Calculated properties

In₂O₃ (amorphous), In atom (bonded to 6 O; to 5 O without the defect; 3.45 Å from the defect) at an O vacancy with one H 3.8 Å away (charge -1; as H on metal; the missing O was bonded to 3 In; the metals nearest to the vacant site are In at 1.8 Å, In at 1.9 Å, In at 2.2 Å, In at 3.5 Å and In at 3.5 Å) / LAK on r2SCAN geometries (remark: such values missed their lab check, which had only other elements; a learned potential made the glass; it may ionize in a larger cell; metals trap two of the electrons, and in HSE06 such forms are almost never as stable as charge +1) / ¹¹⁵In quadrupolar coupling constant C_Q -226 MHz
substrate-free ZrO₂ film 6 cation layers thick, cut parallel to the (1̄11) plane of the monoclinic P21/c crystal, unpassivated, 44 Å² cell containing 1 Be_Zr and 1 oxygen vacancy, dopants in the first cation layer at the surface / r2SCAN on r2SCAN+rVV10 geometries (remark: the same calculation in r2SCAN+rVV10 missed its lab check) / E_seg(Be) vs. slab center, negative means segregation is favored -1.972 eV per Be
HZO [Pc], tungsten-hydrogen pair (W_Hf–Hᵢ), polar orthorhombic phase, alternating Hf/Zr (001) layers, charge state -2, S = 1/2, approximately C1 symmetry / r2SCAN on HSE06 geometries / N↑ − N↓ summed over all H atoms 0.03 electrons / N↑ − N↓ summed over all Hf atoms 0.00 electrons / N↑ − N↓ summed over all O atoms 0.18 electrons / N↑ − N↓ summed over all W atoms 0.77 electrons / N↑ − N↓ summed over all Zr atoms 0.02 electrons
hydroxylated MgO(111), with 13.1 bridging OH per nm², recoil ejection of H from the surface, kick along the outward normal to the H atom, which has 1 H-O bond to the surface and is outermost, 0.91 nm² cell at 0 K, one trajectory after a recoil of 5.644 eV / r2SCAN molecular dynamics / restoring force F acting on the recoiling H atom at 1.81 fs 5.85 eV/Å / restoring force F acting on the recoiling H atom at 4.72 fs 1.97 eV/Å / restoring force F acting on the recoiling H atom at 9.66 fs 0.54 eV/Å / restoring force F acting on the recoiling H atom at 16.9 fs 0.18 eV/Å
reactant complex of the gas-phase abstraction TiCpCl3 + SiCl3 → TiCpCl2 + SiCl4, S = 1/2 / PW6B95-D3(BJ)//ωB97X-D3(BJ) (remark: not checked against measurements) / 298 K enthalpy referenced to the isolated reactants -24.0 kJ/mol
α-cristobalite SiO2(101) with 4.9 single silanols per nm², N atom (in C2H6GaN; bonded to 2 C and Ga; accepting an H bond from O) of the adsorbed product of the step O-Ga(NMe2)2* + H → O-Ga(NMe2)* + HNMe2 (earlier: Ga(NMe2)3 monomer binds at O-H and loses NMe2 as HNMe2), coverage 0.61 per nm² / HSE06 ΔSCF on r2SCAN+rVV10 geometries (remark: not checked against measurements; the product may have lower forms) / core-level N 1s binding-energy shift (relative to N bonded to 2 C and Ga in gaseous Ga(NMe2)3) 0.48 eV
reaction Ru(C2H5)Cp(CO)2* → Ru(C2H5)Cp(CO)* + CO* on Ru(10-15) precovered with 8.9 CO per nm², cell cross-section 1.69 nm^2 / harmonic transition-state theory on r2SCAN+rVV10//rev-vdW-DF2 (remark: the same calculation in rev-vdW-DF2 missed its lab check on clean surfaces' barriers; may be too fast, as any rise to the separated fragments isn't counted) / log10 k_fwd (s⁻¹) at 200 °C 4.9 / log10 k_fwd (s⁻¹) at 300 °C 6.3 / log10 k_fwd (s⁻¹) at 400 °C 7.3
OH-terminated amorphous Ta₂O₅ (4.7 OH nm⁻²), surface O atom (bonded to Ta, and to Zr of the adsorbate; accepting an H bond from O; 1.2 Å below the adsorbate-free surface's top heavy atom) beside the adsorbed product of the step O-H* + Zr(NMe2)4 → O-Zr(NMe2)3* + HNMe2, adsorbed at a surface density of 0.79 × 10¹⁴ per cm² / PBEsol ΔSCF on r2SCAN+rVV10 geometries (remark: its lab check passed, but had no case like this; one small patch, and a learned potential made the glass; the surface is metastable, as it has a lower form; the product may have lower forms) / O 1s core ionization energy (relative to the vacuum level of the surface with no adsorbate, calibrated using one experimental peak) 534.74 eV / O 1s binding energy shift relative to the substrate peak -0.60 eV
Ga₂O₃ (amorphous), Ga atom (bonded to 5 O; 3.32 Å from the defect) at an O vacancy (charge 0; the missing O was bonded to 3 Ga; nearest metals Ga at 2.1 Å, Ga at 2.1 Å, Ga at 2.3 Å, Ga at 3.0 Å and Ga at 3.2 Å) / r2SCAN (remark: not checked against measurements; a learned potential made the glass; with the core hole its sign may differ) / ΔE_B(Ga 1s, initial state) with respect to the pristine-film Ga average 0.09 eV / ΔE_B(Ga 1s, initial state) with respect to the same site in the defect-free cell 0.03 eV
hexagonal molybdenum phosphide [P6̄m2], vacancy-assisted tin migration, Mo-site substitutional–vacancy pair, vacancy also on the Mo site / PBEsol on r2SCAN geometries (remark: not checked against measurements; a structure wasn't relaxed in its final electronic state) / vacancy–solute binding energy, positive for attraction 0.48 eV
AlI3 adsorbed on Al/Sc-terminated Al3Sc(111) precovered with 2.5 (MeCp) per nm², cell cross-section 2.03 nm^2 / rev-vdW-DF2 (remark: the surface itself rearranges; it may split as it lands; may include a further rebuilding of the surface) / shortest bond between an Al atom of the adsorbate and an Al atom of the surface 2.72 Å / minimum adsorbate–surface Al–Sc distance 2.98 Å / minimum adsorbate–surface I–Sc distance 2.94 Å / minimum adsorbate–surface I–Al distance 3.17 Å / longest intra-adsorbate Al-I bond length 2.98 Å
cubic molybdenum [Im3̄m], (100) cleavage with Ca replacing Mo atoms at the fracture plane, calcium sheet concentration 2.52/nm², equivalent to 1 in every 4 primitive planar cells, neutral supercell, split at an interlayer distance of 1.58 Å / r2SCAN (remark: r2SCAN probably overstates the clean faces' magnetism) / largest site magnetic moment with the two halves pulled rigidly apart by 2.2 Å 1.01 Bohr magnetons / largest magnetic moment on any atom after complete rigid separation 1.27 Bohr magnetons
Ir(acac)(CO)₂_ad → Ir(CH₃C(O)CC(CH₃)O)(CO)₂_ad + H_ad on iridium (211) bearing 2.2 preadsorbed B per nm², 1.82 nm² cell, acac: acetylacetonate / rev-vdW-DF2 / stretched C-H bond length in the TS geometry (bond breaking) 1.50 Å / modulus of the imaginary harmonic frequency of the transition structure on a rigid slab 859 cm⁻¹ / net adsorbate charge at the transition state from Bader analysis -0.29 e / ZPE correction to E_a,fwd -0.17 eV
amorphous phase of Y₂O₃, reaction Y-O + H2 → Y-H + H-O of one molecule with one Y-O bond, one scissile bond of 2.29 Å selected for a low-lying transition state, with 6 O around the target Y and 3 Y around the leaving O, whose other bonds are at 104° and 151° to it / PBE0-D3(BJ) on r2SCAN+rVV10 geometries (remark: a learned potential made the glass) / computed zone-centre energy gap of the cell prior to the molecule's arrival 5.94 eV / computed E_g(Γ) of the cell in the reactant complex 5.99 eV
Zr atom inserted into amorphous Si₃N₄, q = +1 e, Fermi level in mid-gap, arithmetic mean over the global-minimum sites of the cells / PBEsol on r2SCAN geometries (remark: not checked against measurements; a learned potential made the glass; the guest binds to a flaw of the glass in some cells; an electronic state is unsure) / formation energy in the Zr-rich limit (bulk Zr reference) 0.18 eV / solution energy relative to a free Zr atom -6.61 eV
gaseous Co(CO)2(NO)(NMe3), name: dicarbonyl(nitrosyl)(trimethylamine)cobalt / binary-encounter-Bethe (BEB) theory on G0W0 levels//ωB97X-D3(BJ) (remark: not checked against measurements; spin-contaminated) / total electron ionization cross section at 50 eV 22.1 Å² / total electron ionization cross section at 70 eV 24.3 Å² / total electron ionization cross section at 100 eV 24.7 Å² / total electron ionization cross section at 200 eV 21.1 Å² / total electron ionization cross section at 500 eV 13.3 Å² / total electron ionization cross section at 1000 eV 8.30 Å²
C in place of Si close to the boundary between the SiO₂ film and the 4H-SiC(11̄00) substrate, depth 1.3 Å on the 4H-SiC side of interface 2, 3C+1O coordination / HSE06 (remark: one site in one model; its rebonding leaves an atom further out short of a bond) / net spin polarization N↑ − N↓ in charge state +2 0.00 Bohr magnetons / nearest-neighbor distance of the C atom, to O, charge state +2 1.333 Å / IAO charge of the C atom, charge state +2 0.41 e
outward diffusion of F at the Si-terminated tetragonal WSi2(112) surface, the most weakly bound atom of an adsorbed layer of 4.8 F atoms/nm² (4 per cell), with the others left on the surface, from its most stable site 2.15 to 4.3 Å deep to that up to 2.15 Å deep / rev-vdW-DF2 (remark: not checked against measurements; metastable, as a structure with a displaced host atom lies lower) / overall energy barrier without zero-point correction 1.00 eV / ΔZPE‡ -0.02 eV / prefactor of the rate constant at 300 °C 8.1e+12 s⁻¹
monoanion [WF₃(OH)₂(H₂O)]⁻ in water solution, six-coordinate octahedral, total spin 1 / B3LYP-D4/C-PCM with no outer waters (remark: a species may have a lower form) / length of the O–H bond to the most positive H atom 0.974 Å / ZPE correction 148.8 kJ/mol / coordination number of W 6
Rh(CH₂CHCH₂)₂ on N/Rh(111) at an N precoverage of 3.8 atoms/nm², cell cross-section 1.57 nm^2 / r2SCAN+rVV10//rev-vdW-DF2 (remark: the same calculation in rev-vdW-DF2 missed its lab check on clean surfaces; the slab's lower magnetic state isn't used) / formation energy with Rh(s), CH₄(g) and H₂(g) as reference states 5.50 eV
a-In–Ga–Zn–O with cation ratio In:Ga:Zn = 1:2:1, O atom (bonded to 1 In, 1 Ga and 1 Zn; 3.75 Å from the defect) at interstitial H (charge +1; as a hydroxyl; nearest metals Zn at 2.3 Å, In at 2.4 Å, Ga at 2.6 Å, In at 2.6 Å and Ga at 2.8 Å) / r2SCAN (remark: such values missed their lab check; a learned potential made the glass) / ¹⁷O quadrupolar coupling constant C_Q 5.44 MHz / EFG asymmetry parameter η 0.21
gas-phase oxidative addition Rh(hfac)(CO) + N2H4 → Rh(hfac)(NH2)2(CO), hfac: hexafluoroacetylacetonate / r2SCAN-D4//ωB97X-D3(BJ) (remark: the same calculation in ωB97M-V missed its lab check on transition metals' reaction enthalpies) / reaction enthalpy ΔH_r (298 K) -169.0 kJ/mol
amorphous indium zinc oxide with an atomic In:Zn ratio of 1:1, 12 non-hydroxyl O atoms (those within 4 Å of the defect) at interstitial H (charge -1; as a hydroxyl; nearest metals Zn at 2.3 Å, In at 2.5 Å, Zn at 2.5 Å, Zn at 2.7 Å and In at 3.0 Å) / r2SCAN (remark: not checked against measurements; a learned potential made the glass; it may ionize in a larger cell; metals trap two of the electrons, and in HSE06 such forms are almost never as stable as charge +1; includes a lasting rearrangement of the glass; without the cell's charged background, about 0.2 eV higher per unit of positive charge) / average O 1s XPS binding-energy shift (initial-state approximation, referenced to the same atoms without the defect) 0.04 eV
aqueous Si(OH)F₂-OSiH₃ + F⁻ reaction (Si–O cleavage, SiO₂ cluster model), associative pathway, 4 additional explicit waters, etchant concentration 1 mol/L / r2SCAN-D4/SMD//B3LYP-D4 (remark: this method missed its lab check) / ΔG(separated reactants → adduct Int4) at 25 °C 21.4 kJ/mol / Gibbs energy at 25 °C of the fifth transition state, in which the silicon–oxygen bond breaks, measured from the separate reactants 22.7 kJ/mol / Gibbs free energy change from the separated reactants to the product complex at 25 °C -13.5 kJ/mol